{"compound": "Si–Ge bond cleavage in SiH3-GeH3 (a cluster model of SiGe) by NH2O⁻ in aqueous solution", "system": "extra explicit waters: 3, etchant: 1 M, mechanism: associative", "method": "ωB97M-V/SMD//B3LYP-D4", "remark": "this method missed its lab check", "electronic energy change on forming the reactant complex from the isolated reactants [kJ mol⁻¹]": -20.2, "relative electronic energy of TS1 (Si–O bond forming, separated reactants = 0) [kJ mol⁻¹]": -17.7, "electronic energy of the first intermediate (adduct) relative to the separated reactants [kJ mol⁻¹]": -51.5, "electronic energy of the post-cleavage intermediate Int2 (new ligand on the central atom) relative to the separated-reactant asymptote [kJ mol⁻¹]": -49.5, "TS3 electronic energy (H transfer, vs. free reactants) [kJ mol⁻¹]": 9.8, "electronic energy ΔE of the product complex referenced to the free reactants [kJ mol⁻¹]": -117.5}
{"compound": "gaseous WClBr4", "system": "name: tetrabromochlorotungsten", "method": "G0W0@ωB97X-D3(BJ)//ωB97X-D3(BJ)", "remark": "not checked against measurements", "binding energy of occupied level 1 counted down from the HOMO, degenerate levels counted once [eV]": 8.5, "binding energy of occupied level 2 counted down from the HOMO, degenerate levels counted once [eV]": 9.8, "binding energy of occupied level 3 counted down from the HOMO, degenerate levels counted once [eV]": 10.2, "binding energy of occupied level 4 counted down from the HOMO, degenerate levels counted once [eV]": 10.5, "binding energy of occupied level 5 counted down from the HOMO, degenerate levels counted once [eV]": 10.7, "binding energy of occupied level 6 counted down from the HOMO, degenerate levels counted once [eV]": 10.8}
{"compound": "gaseous Nb((CH3)3CN)(N(CH3)2)2(C2H5)", "method": "ωB97X-D3(BJ)", "permanent electric dipole moment (μ) [D]": 1.63}
{"compound": "amorphous multicomponent oxide with In, Ga and Zn cations in a mole ratio of 2:1:2", "system": "O atom (bonded to 2 In and 2 Zn at 2.06 to 2.20 Å), pristine, quenched model 5", "method": "LAK on r2SCAN geometries", "remark": "such values missed their lab check; a learned potential made the glass", "C_Q(¹⁷O) [MHz]": 3.00}